* single Ru adatom at a square-microfaceted A step of Ru(0001) whose edge has Sn in every third site: PBEsol (remark: the same calculation in r2SCAN+rVV10 missed its lab check on barriers; the adatom is metastable, as it's lower once it enters or rearranges the surface; functionals disagree on its spin; the added element's arrangement is assumed) hopping barrier on the upper terrace 0.808 eV, hopping barrier along the step's foot 1.607 eV, barrier for descending the step by a hop, from its upper edge 1.100 eV, Ehrlich-Schwoebel barrier by a hop (descent saddle less terrace saddle) 0.572 eV, barrier for descending the step by exchange, from its upper edge 0.451 eV, Ehrlich-Schwoebel barrier by exchange (descent saddle less terrace saddle) -0.077 eV
* single aluminum adatom at an A-type step, with its square microfacet, on Cu(111): r2SCAN+rVV10 (remark: this method missed its lab check on barriers) hopping barrier on the upper terrace 0.043 eV, hopping barrier along the step's foot 0.342 eV, barrier for descending the step by a hop, from its upper edge 0.471 eV, Ehrlich-Schwoebel barrier by a hop (descent saddle less terrace saddle) 0.418 eV, barrier for descending the step by exchange, from its upper edge 0.150 eV, Ehrlich-Schwoebel barrier by exchange (descent saddle less terrace saddle) 0.097 eV
* isolated Ir adatom at a close-packed step edge of Rh(100): RPBE (remark: the same calculation in r2SCAN+rVV10 missed its lab check on barriers) hopping barrier on the upper terrace 1.142 eV, hopping barrier along the step's foot 0.840 eV, barrier for descending the step by a hop, from its upper edge 1.354 eV, Ehrlich-Schwoebel barrier by a hop (descent saddle less terrace saddle) 0.303 eV, barrier for descending the step by exchange, from its upper edge 0.842 eV, Ehrlich-Schwoebel barrier by exchange (descent saddle less terrace saddle) -0.210 eV
* isolated Ir adatom at an Ru-alloyed B-type step edge on Ir(111) (Ru in alternate edge sites): r2SCAN+rVV10 (remark: this method missed its lab check on barriers; the slab's magnetism may be an artefact; the added element's arrangement is assumed) hopping barrier on the upper terrace 0.381 eV, hopping barrier along the step's foot 0.969 eV, barrier for descending the step by a hop, from its upper edge 0.341 eV, Ehrlich-Schwoebel barrier by a hop (descent saddle less terrace saddle) -0.227 eV, barrier for descending the step by exchange, from its upper edge 0.386 eV, Ehrlich-Schwoebel barrier by exchange (descent saddle less terrace saddle) -0.182 eV